formula, symmetry, functional, result
Ce₃RuSn₆, Cmcm, DFT (r2SCAN), density of states at the Fermi energy including spin-orbit interaction 0.63 per eV per atom
KPF₆, R3̄, DFT (r2SCAN), mean Bader charge on potassium atoms 0.94 e; mean Bader charge on phosphorus atoms 4.00 e; mean Bader charge on fluorine atoms -0.82 e